Relaxed structures from a DFT study of the etch step *AlF + HF(g) → *AlF-F + H (on 1 O), where F is shared with Al (HF splitting its H-F bond; once the site has reacted with 1 HF) on bare α-Al2O3(1-102)

They can include metastable forms, forms that only their symmetry keeps from distorting, and reference structures, such as a clean host or a free molecule. Many lattices were held, and may come from another functional. Learned potentials proposed many of the starting structures, and made any amorphous part.

A slab (60 Al, 2 F, 2 H and 90 O atoms), relaxed in r2SCAN+rVV10 with the first 50 atoms held:
154
Lattice="10.7983 0 0 0.6738 11.2722 0 0 0 25" pbc="T T F"
O 1.942 0.214 6
O 6.597 0.615 6
O 8.556 2.468 6
O 2.412 2.869 6
O 4.371 4.723 6
O 9.026 5.123 6
O 10.985 6.977 6
O 4.841 7.378 6
O 6.8 9.231 6
O 0.657 9.632 6
Al 8.32 0.701 6.405
Al 1.066 1.7 6.405
Al 4.136 2.955 6.405
Al 7.68 3.955 6.405
Al 10.75 5.21 6.405
Al 3.495 6.209 6.405
Al 6.565 7.464 6.405
Al 10.109 8.464 6.405
Al 2.38 9.719 6.405
Al 5.924 10.718 6.405
O 10.227 0.906 6.92
O 4.373 1.151 6.92
O 6.042 3.16 6.92
O 10.987 3.405 6.92
O 1.858 5.415 6.92
O 6.802 5.66 6.92
O 8.472 7.669 6.92
O 2.617 7.914 6.92
O 4.287 9.924 6.92
O 9.231 10.169 6.92
Al 2.884 0.315 7.686
Al 6.163 1.457 7.686
Al 9.498 2.569 7.686
Al 1.979 3.712 7.686
Al 5.314 4.824 7.686
Al 8.592 5.966 7.686
Al 1.129 7.078 7.686
Al 4.408 8.221 7.686
Al 7.743 9.333 7.686
Al 11.021 10.475 7.686
O 7.975 1.323 8.135
O 1.775 1.754 8.135
O 3.791 3.577 8.135
O 8.389 4.008 8.135
O 10.404 5.831 8.135
O 4.204 6.263 8.135
O 6.22 8.086 8.135
O 10.818 8.517 8.135
O 2.035 10.34 8.135
O 6.633 10.772 8.135
O 5.488 1.73 9.406
O 10.091 2.149 9.415
O 1.303 3.972 9.413
O 5.908 4.405 9.414
O 7.919 6.235 9.41
O 1.726 6.658 9.411
O 3.733 8.491 9.409
O 8.339 8.917 9.412
O 10.344 10.744 9.413
O 4.147 11.173 9.407
Al 8.595 0.928 9.803
Al 1.109 2.062 9.805
Al 4.402 3.183 9.807
Al 7.721 4.308 9.804
Al 11.032 5.428 9.804
Al 3.535 6.555 9.806
Al 6.836 7.689 9.802
Al 10.153 8.815 9.803
Al 2.656 9.95 9.803
Al 5.952 11.074 9.792
O 7.093 0.101 10.498
O 1.234 0.351 10.502
O 2.91 2.352 10.51
O 7.848 2.598 10.504
O 9.528 4.6 10.493
O 3.658 4.846 10.509
O 5.341 6.856 10.49
O 10.282 7.107 10.492
O 1.155 9.117 10.493
O 6.094 9.368 10.498
Al 3.016 0.651 11.212
Al 6.352 1.775 11.178
Al 9.663 2.893 11.189
Al 2.17 4.01 11.234
Al 5.468 5.145 11.189
Al 8.789 6.276 11.179
Al 1.286 7.403 11.187
Al 4.589 8.532 11.18
Al 7.9 9.662 11.179
Al 11.211 10.786 11.186
O 4.841 0.552 11.538
O 9.457 0.967 11.587
O 0.669 2.786 11.584
O 5.266 3.218 11.586
O 7.283 5.055 11.57
O 1.091 5.471 11.582
O 3.098 7.311 11.568
O 7.704 7.738 11.576
O 9.706 9.564 11.58
O 3.516 9.996 11.575
O 4.788 5.449 12.844
O 9.402 5.866 12.845
O 0.622 7.71 12.842
O 5.221 8.128 12.842
O 2.405 0.936 12.914
O 6.958 1.316 12.882
O 8.979 3.173 12.855
O 2.746 3.589 12.938
O 7.227 9.982 12.863
O 1.021 10.399 12.858
Al 5.409 0.132 13.201
Al 8.796 1.236 13.313
Al 1.309 2.387 13.316
Al 4.535 3.497 13.319
Al 7.893 4.643 13.286
Al 0.431 5.711 13.32
Al 3.688 6.887 13.291
Al 7.012 7.976 13.287
Al 10.329 9.13 13.29
Al 2.85 10.296 13.31
O 4.775 1.768 14.046
O 6.401 3.824 14.026
O 2.205 6.085 14.044
O 8.813 8.304 14.047
O 4.676 10.527 14.018
O 10.592 1.537 14.118
O 0.531 3.993 14.075
O 7.152 6.302 14.061
O 2.975 8.569 14.062
O 9.553 10.808 14.087
Al 6.61 2.084 14.528
Al 7.978 9.939 14.55
Al 9.696 3.254 14.586
Al 5.515 5.495 14.567
Al 9.059 6.492 14.574
Al 1.335 7.746 14.579
Al 4.86 8.741 14.572
Al 0.693 10.992 14.592
Al 3.239 0.832 14.848
Al 2.421 4.413 14.896
O 8.323 2.075 14.977
O 4.204 4.311 14.974
O 8.806 4.731 14.976
O 10.771 6.588 14.956
O 4.64 6.982 14.969
O 6.593 8.857 14.989
O 11.234 9.231 14.976
O 2.405 11.067 15.005
O 6.416 0.207 15.125
O 2.262 2.411 15.105
H 5.66 0.109 15.755
H 1.76 2.351 15.929
F 4.096 0.599 16.327
F 1.813 4.618 16.453
